formula, case, method, remark, result
Ir at the symmetric Σ17 [001] tilt grain boundary with (530) boundary plane in bcc Mo, "replacing the most tightly squeezed molybdenum atom, one solute atom for every 0.87 nm²", r2SCAN, this method missed its lab check, segregation energy from a substitutional site in bulk Mo (negative if bound) -0.88 eV
In segregant at the N-terminated Mo(110)/TiN(111) coincidence interface, "area per solute 0.98 nm², supercell with 14:13 surface cells, rotation angle 0.8°, in-plane strains in TiN of 0.2% and -2.7%", r2SCAN, "not checked against measurements; an idealized interface, with no sites tried inside the TiN", segregation energy from a substitutional site in bulk Mo (negative if bound) (most stable site) -0.42 eV